optB86b-vdW gives IrCoRhAl₄ [Amm2] a density of states within about 0.2 eV of the Fermi level of 0.427 states/eV per atom.